- Ba₂Zn₃Ga [Cm, #8]: r2SCAN meta-GGA states at the Fermi level per eV per atom of its element (Ba 5d) 0.65, states at the Fermi level per eV per atom of its element (Zn 3d) 0.006, states at the Fermi level per eV per atom of its element (Ga 4s) 0.026, states at the Fermi level per eV per atom of its element (Ga 4p) 0.51
- VPd₅Al [P4/mmm, #123]: r2SCAN meta-GGA states at the Fermi level per eV per atom of its element (V 3d) 1.20, states at the Fermi level per eV per atom of its element (Pd 4d) 0.13, states at the Fermi level per eV per atom of its element (Al 3p) 0.19
- Ca₅InSn₄ [P4/mmm, #123]: r2SCAN meta-GGA states at the Fermi level per eV per atom of its element (Ca 3d) 0.23, states at the Fermi level per eV per atom of its element (In 5s) 0.050, states at the Fermi level per eV per atom of its element (In 5p) 0.51, states at the Fermi level per eV per atom of its element (Sn 5s) 0.053, states at the Fermi level per eV per atom of its element (Sn 5p) 0.40
- La3Zn2In3 [Immm]: r2SCAN meta-GGA states at the Fermi level per eV per atom of its element (La 5d) 0.70, states at the Fermi level per eV per atom of its element (La 4f) 0.096, states at the Fermi level per eV per atom of its element (Zn 3d) 0.006, states at the Fermi level per eV per atom of its element (In 5s) 0.041, states at the Fermi level per eV per atom of its element (In 5p) 0.28
- ZrTa₂C₂ [Immm, #71]: r2SCAN meta-GGA states at the Fermi level per eV per atom of its element (Zr 4d) 0.32, states at the Fermi level per eV per atom of its element (Ta 5d) 0.47, states at the Fermi level per eV per atom of its element (C 2p) 0.070
- Ba4Al3Si [Pmm2]: r2SCAN meta-GGA states at the Fermi level per eV per atom of its element (Ba 5d) 0.32, states at the Fermi level per eV per atom of its element (Al 3p) 0.32, states at the Fermi level per eV per atom of its element (Si 3p) 0.12
- Y3RhGa5 [P-62m]: r2SCAN meta-GGA states at the Fermi level per eV per atom of its element (Y 4d) 0.36, states at the Fermi level per eV per atom of its element (Rh 4d) 0.27, states at the Fermi level per eV per atom of its element (Ga 4s) 0.020, states at the Fermi level per eV per atom of its element (Ga 4p) 0.20
- Ti₅Ir₄Zn [P4/mmm, #123]: r2SCAN meta-GGA states at the Fermi level per eV per atom of its element (Ti 3d) 1.20, states at the Fermi level per eV per atom of its element (Ir 5d) 0.70, states at the Fermi level per eV per atom of its element (Zn 3d) 0.019
- YIr₃Ge₂ [P6/mmm, #191]: r2SCAN meta-GGA states at the Fermi level per eV per atom of its element (Y 4d) 0.20, states at the Fermi level per eV per atom of its element (Ir 5d) 0.25, states at the Fermi level per eV per atom of its element (Ge 4s) 0.023, states at the Fermi level per eV per atom of its element (Ge 4p) 0.13
- Lu3NiRh2 [P4/mmm]: r2SCAN meta-GGA states at the Fermi level per eV per atom of its element (Lu 5d) 0.34, states at the Fermi level per eV per atom of its element (Lu 4f) 0.002, states at the Fermi level per eV per atom of its element (Ni 3d) 0.46, states at the Fermi level per eV per atom of its element (Rh 4d) 0.31
- Ag₁₄InSb [Amm2, #38]: r2SCAN meta-GGA states at the Fermi level per eV per atom of its element (Ag 4d) 0.035, states at the Fermi level per eV per atom of its element (In 5s) 0.13, states at the Fermi level per eV per atom of its element (In 5p) 0.39, states at the Fermi level per eV per atom of its element (Sb 5s) 0.066, states at the Fermi level per eV per atom of its element (Sb 5p) 0.39
- Ag₃MnBr₂F₆ [C2/m, #12]: r2SCAN+U states at the Fermi level per eV per atom of its element (Ag 4d) 0.79, states at the Fermi level per eV per atom of its element (Mn 3d) 0.10, states at the Fermi level per eV per atom of its element (Br 4p) 1.14, states at the Fermi level per eV per atom of its element (F 2p) 0.073
- La₃Sn [Pm3̄m, #221]: r2SCAN meta-GGA states at the Fermi level per eV per atom of its element (La 5d) 1.29, states at the Fermi level per eV per atom of its element (La 4f) 0.15, states at the Fermi level per eV per atom of its element (Sn 5s) 0.011, states at the Fermi level per eV per atom of its element (Sn 5p) 0.33
- Sn₄BiSbTe₂ [P2/m, #10]: r2SCAN+rVV10 states at the Fermi level per eV per atom of its element (Sn 5s) 0.21, states at the Fermi level per eV per atom of its element (Sn 5p) 0.28, states at the Fermi level per eV per atom of its element (Bi 6s) 0.018, states at the Fermi level per eV per atom of its element (Bi 6p) 0.75, states at the Fermi level per eV per atom of its element (Sb 5s) 0.024, states at the Fermi level per eV per atom of its element (Sb 5p) 0.60
- La₄Co₃C₅ [C2/m, #12]: r2SCAN meta-GGA states at the Fermi level per eV per atom of its element (La 5d) 0.55, states at the Fermi level per eV per atom of its element (La 4f) 0.069, states at the Fermi level per eV per atom of its element (Co 3d) 0.68, states at the Fermi level per eV per atom of its element (C 2p) 0.16
- SrCa₆Ni₂ [Immm, #71]: r2SCAN meta-GGA states at the Fermi level per eV per atom of its element (Sr 4d) 1.35, states at the Fermi level per eV per atom of its element (Ca 3d) 0.50, states at the Fermi level per eV per atom of its element (Ni 3d) 0.34